First-principles data

Calculations on RhCl(PF3)2 adsorbed on Rh(211) precovered with 7.9 O per nm² (1.78 nm² cell) with rev-vdW-DF2 (remark: the surface itself rearranges; the layer rearranges into a higher form than its reference, and a lower one may exist; it may split as it lands) yield a net Bader charge on the adsorbate of -0.16 e, a work function change on adsorption of 0.19 eV and a highest harmonic wavenumber of the adsorbate of 858 cm-1.

With r²SCAN+rVV10, we obtain for HBr adsorbate on monoclinic ZrO₂(001) bearing 7.5 bridging F per nm² from fluorination (adsorbed as the whole molecule, 0.93 per square nanometre) (remark: at best metastable, as a reacted form is lower in r2SCAN+rVV10) a net Bader charge on the adsorbate of 0.06 e and a vacuum level shift on adsorption of -0.34 eV.